{"compound": "orthorhombic Cd1 K2 O2", "space_group": "Pbcn", "method": "DFT-r2SCAN", "electric field gradient V_zz at K [×10²¹ V/m²]": 4.02, "η_Q(K)": 0.26, "magnitude of the K quadrupole coupling constant [MHz]": 5.87, "highest K NQR frequency [MHz]": 2.97, "electric field gradient V_zz at Cd [×10²¹ V/m²]": -12.5, "η_Q(Cd)": 0.87}
{"compound": "CaAgSnTe3", "space_group": "P21/m", "method": "r²SCAN+rVV10", "electric field gradient V_zz at Sn [×10²¹ V/m²]": -6.23, "η_Q(Sn)": 0.24}
{"compound": "hexagonal Ge3 Nd2 Zn6", "space_group": "P-62m", "method": "DFT-r2SCAN", "electric field gradient V_zz at Ge [×10²¹ V/m²]": 3.44, "η_Q(Ge)": 0.29, "magnitude of the Ge quadrupole coupling constant [MHz]": 16.3, "highest Ge NQR frequency [MHz]": 2.70}
{"compound": "tetragonal Ga1 La2 P3 Pd4", "space_group": "P-4m2", "method": "DFT-r2SCAN", "electric field gradient V_zz at La [×10²¹ V/m²]": -4.97, "η_Q(La)": 0.44, "magnitude of the La quadrupole coupling constant [MHz]": 24.7, "highest La NQR frequency [MHz]": 5.19, "electric field gradient V_zz at Ga [×10²¹ V/m²]": -8.65, "η_Q(Ga)": 0.00}
{"compound": "monoclinic Ag2 Ba8 Cu1", "space_group": "C2/m", "method": "DFT-r2SCAN", "electric field gradient V_zz at Cu [×10²¹ V/m²]": -0.46, "η_Q(Cu)": 0.32, "magnitude of the Cu quadrupole coupling constant [MHz]": 2.45, "highest Cu NQR frequency [MHz]": 1.24, "electric field gradient V_zz at Ag [×10²¹ V/m²]": 0.51, "η_Q(Ag)": 0.61}
{"compound": "orthorhombic Mn2 Si6 V1", "space_group": "C222", "method": "DFT-r2SCAN", "electric field gradient V_zz at V [×10²¹ V/m²]": 2.62, "η_Q(V)": 0.48, "magnitude of the V quadrupole coupling constant [MHz]": 3.29, "highest V NQR frequency [MHz]": 0.688, "electric field gradient V_zz at Mn [×10²¹ V/m²]": 1.56, "η_Q(Mn)": 0.47}
{"compound": "monoclinic Ir2 Ru1 Te6", "space_group": "C2/m", "method": "DFT-r2SCAN", "electric field gradient V_zz at Ru [×10²¹ V/m²]": -3.54, "η_Q(Ru)": 0.26, "magnitude of the Ru quadrupole coupling constant [MHz]": 39.4, "highest Ru NQR frequency [MHz]": 11.7}
{"compound": "orthorhombic Ca4 Cu3 Si1", "space_group": "Pmm2", "method": "DFT-r2SCAN", "electric field gradient V_zz at Si [×10²¹ V/m²]": 2.88, "η_Q(Si)": 0.04}
{"compound": "tetragonal Ca1 Ge1 La2 N1", "space_group": "P4/mmm", "method": "DFT-r2SCAN", "electric field gradient V_zz at Ca [×10²¹ V/m²]": -8.14, "η_Q(Ca)": 0.00, "magnitude of the Ca quadrupole coupling constant [MHz]": 8.03, "highest Ca NQR frequency [MHz]": 1.72, "electric field gradient V_zz at La [×10²¹ V/m²]": -29.2, "η_Q(La)": 0.02}
{"compound": "monoclinic Cr2 Mo3 V2", "space_group": "C2/m", "method": "DFT-r2SCAN", "electric field gradient V_zz at V [×10²¹ V/m²]": 0.56, "η_Q(V)": 0.09, "magnitude of the V quadrupole coupling constant [MHz]": 0.706, "highest V NQR frequency [MHz]": 0.151, "electric field gradient V_zz at Cr [×10²¹ V/m²]": -1.45, "η_Q(Cr)": 0.61}
{"compound": "cubic Be3 I1 Li4 O12 P3", "space_group": "P-43n", "method": "DFT-r2SCAN", "electric field gradient V_zz at Li [×10²¹ V/m²]": 0.081, "η_Q(Li)": 0.00, "magnitude of the Li quadrupole coupling constant [MHz]": 0.079, "highest Li NQR frequency [MHz]": 0.039, "electric field gradient V_zz at Be [×10²¹ V/m²]": -0.068, "η_Q(Be)": 0.00}
{"compound": "orthorhombic Cr1 P1 Rh1", "space_group": "Pnma", "method": "DFT-r2SCAN", "electric field gradient V_zz at Cr [×10²¹ V/m²]": -1.37, "η_Q(Cr)": 0.89, "magnitude of the Cr quadrupole coupling constant [MHz]": 4.98, "highest Cr NQR frequency [MHz]": 2.80, "electric field gradient V_zz at Rh [×10²¹ V/m²]": 3.61, "η_Q(Rh)": 0.66}
{"compound": "trigonal Ba1 Sn2", "space_group": "P-3m1", "method": "DFT-r2SCAN", "electric field gradient V_zz at Ba [×10²¹ V/m²]": 3.32, "η_Q(Ba)": 0.00, "magnitude of the Ba quadrupole coupling constant [MHz]": 18.9, "highest Ba NQR frequency [MHz]": 9.47, "electric field gradient V_zz at Sn [×10²¹ V/m²]": -8.79, "η_Q(Sn)": 0.00}
{"compound": "tetragonal Al1 Zr1", "space_group": "P4/mmm", "method": "DFT-r2SCAN", "electric field gradient V_zz at Zr [×10²¹ V/m²]": 3.60, "η_Q(Zr)": 0.00, "magnitude of the Zr quadrupole coupling constant [MHz]": 15.3, "highest Zr NQR frequency [MHz]": 4.59, "electric field gradient V_zz at Al [×10²¹ V/m²]": -2.68, "η_Q(Al)": 0.00}
{"compound": "rhombohedral B2 Cs1 I8 Tl1", "space_group": "R-3", "method": "r²SCAN+rVV10", "electric field gradient V_zz at Cs [×10²¹ V/m²]": -1.85, "η_Q(Cs)": 0.00, "magnitude of the Cs quadrupole coupling constant [MHz]": 0.153, "highest Cs NQR frequency [MHz]": 0.033, "electric field gradient V_zz at Tl [×10²¹ V/m²]": -1.45, "η_Q(Tl)": 0.00}
{"compound": "monoclinic Cu2 Rh1 S1 Se2", "space_group": "C2/m", "method": "DFT-r2SCAN", "electric field gradient V_zz at Rh [×10²¹ V/m²]": -1.96, "η_Q(Rh)": 0.90, "electric field gradient V_zz at S [×10²¹ V/m²]": -6.99, "η_Q(S)": 0.04, "magnitude of the S quadrupole coupling constant [MHz]": 11.7, "highest S NQR frequency [MHz]": 5.87}
{"compound": "BaRhPdSn2", "space_group": "I-4m2", "method": "DFT-r2SCAN", "electric field gradient V_zz at Ba [×10²¹ V/m²]": -7.96, "η_Q(Ba)": 0.00, "magnitude of the Ba quadrupole coupling constant [MHz]": 45.4, "highest Ba NQR frequency [MHz]": 22.7, "electric field gradient V_zz at Rh [×10²¹ V/m²]": -1.02, "η_Q(Rh)": 0.00}
{"compound": "AlZrSbO6", "space_group": "P42nm", "method": "DFT-r2SCAN", "electric field gradient V_zz at Al [×10²¹ V/m²]": -0.62, "η_Q(Al)": 0.17, "magnitude of the Al quadrupole coupling constant [MHz]": 2.19, "highest Al NQR frequency [MHz]": 0.652, "electric field gradient V_zz at Zr [×10²¹ V/m²]": 8.48, "η_Q(Zr)": 0.30}
{"compound": "orthorhombic Ni1 O4 Te1", "space_group": "Imma", "method": "r²SCAN+U+rVV10", "electric field gradient V_zz at Ni [×10²¹ V/m²]": 8.64, "η_Q(Ni)": 0.15, "magnitude of the Ni quadrupole coupling constant [MHz]": 33.8, "highest Ni NQR frequency [MHz]": 17.0, "electric field gradient V_zz at Te [×10²¹ V/m²]": -18.1, "η_Q(Te)": 0.72}
{"compound": "cubic Mg1 Rh4 Se8", "space_group": "F-43m", "method": "DFT-r2SCAN", "electric field gradient V_zz at Mg [×10²¹ V/m²]": 0.00, "electric field gradient V_zz at Rh [×10²¹ V/m²]": -2.53, "η_Q(Rh)": 0.00}
{"compound": "hexagonal Ba5 Cl1 Sb3", "space_group": "P6₃/mcm", "method": "r²SCAN+rVV10", "electric field gradient V_zz at Sb [×10²¹ V/m²]": 6.47, "η_Q(Sb)": 0.86, "magnitude of the Sb quadrupole coupling constant [MHz]": 85.0, "highest Sb NQR frequency [MHz]": 23.0, "electric field gradient V_zz at Cl [×10²¹ V/m²]": 0.79, "η_Q(Cl)": 0.00}
{"compound": "Ca2Rh2Zn", "space_group": "C2/c", "method": "DFT-r2SCAN", "electric field gradient V_zz at Ca [×10²¹ V/m²]": 2.94, "η_Q(Ca)": 0.65, "magnitude of the Ca quadrupole coupling constant [MHz]": 2.90, "highest Ca NQR frequency [MHz]": 0.594, "electric field gradient V_zz at Rh [×10²¹ V/m²]": -7.41, "η_Q(Rh)": 0.27}
{"compound": "orthorhombic Mn1 Rb2 S4 Zr1", "space_group": "Fddd", "method": "r²SCAN+rVV10", "electric field gradient V_zz at Rb [×10²¹ V/m²]": 2.81, "η_Q(Rb)": 0.05, "magnitude of the Rb quadrupole coupling constant [MHz]": 9.08, "highest Rb NQR frequency [MHz]": 4.54, "electric field gradient V_zz at Mn [×10²¹ V/m²]": -3.50, "η_Q(Mn)": 0.16}
{"compound": "orthorhombic La2 Ru1", "space_group": "Pnma", "method": "DFT-r2SCAN", "electric field gradient V_zz at Ru [×10²¹ V/m²]": -2.52, "η_Q(Ru)": 0.07, "magnitude of the Ru quadrupole coupling constant [MHz]": 28.1, "highest Ru NQR frequency [MHz]": 8.41}
{"compound": "W2Ru5AlB2", "space_group": "P4/mbm", "method": "DFT-r2SCAN", "electric field gradient V_zz at B [×10²¹ V/m²]": -0.25, "η_Q(B)": 0.98, "magnitude of the B quadrupole coupling constant [MHz]": 0.241, "highest B NQR frequency [MHz]": 0.138}
{"compound": "YAuS2", "space_group": "Pnma", "method": "DFT-r2SCAN", "electric field gradient V_zz at Y [×10²¹ V/m²]": 1.64, "η_Q(Y)": 0.22}
{"compound": "tetragonal ordered MgGa₃.₇₅Al₀.₂₅", "space_group": "P4/mmm", "method": "DFT-r2SCAN", "electric field gradient V_zz at Al [×10²¹ V/m²]": -0.04, "η_Q(Al)": 0.00, "magnitude of the Al quadrupole coupling constant [MHz]": 0.145, "highest Al NQR frequency [MHz]": 0.043}
{"compound": "SrNiRhAs2", "space_group": "P4/nmm", "method": "DFT-r2SCAN", "electric field gradient V_zz at Sr [×10²¹ V/m²]": -0.62, "η_Q(Sr)": 0.00, "magnitude of the Sr quadrupole coupling constant [MHz]": 4.58, "highest Sr NQR frequency [MHz]": 0.763, "electric field gradient V_zz at Ni [×10²¹ V/m²]": -1.15, "η_Q(Ni)": 0.00}
{"compound": "LiAl2Br8", "space_group": "C2/m", "method": "r²SCAN+rVV10", "electric field gradient V_zz at Li [×10²¹ V/m²]": 0.09, "η_Q(Li)": 0.16, "magnitude of the Li quadrupole coupling constant [MHz]": 0.085, "highest Li NQR frequency [MHz]": 0.043, "electric field gradient V_zz at Al [×10²¹ V/m²]": 0.49, "η_Q(Al)": 0.84}
{"compound": "monoclinic Ni2 Y3 Zn4", "space_group": "C2/m", "method": "DFT-r2SCAN", "electric field gradient V_zz at Ni [×10²¹ V/m²]": 5.66, "η_Q(Ni)": 0.30, "magnitude of the Ni quadrupole coupling constant [MHz]": 22.2, "highest Ni NQR frequency [MHz]": 11.3}
{"compound": "orthorhombic Ca2 In1 O5 Sc1", "space_group": "Cmc2₁", "method": "DFT-r2SCAN", "electric field gradient V_zz at Sc [×10²¹ V/m²]": 2.26, "η_Q(Sc)": 0.84, "magnitude of the Sc quadrupole coupling constant [MHz]": 12.0, "highest Sc NQR frequency [MHz]": 2.39, "electric field gradient V_zz at In [×10²¹ V/m²]": 7.77, "η_Q(In)": 0.58}
{"compound": "orthorhombic Ca1 O9 P2 Sb2", "space_group": "Pnma", "method": "DFT-r2SCAN", "electric field gradient V_zz at Ca [×10²¹ V/m²]": -3.99, "η_Q(Ca)": 0.07, "magnitude of the Ca quadrupole coupling constant [MHz]": 3.93, "highest Ca NQR frequency [MHz]": 0.842}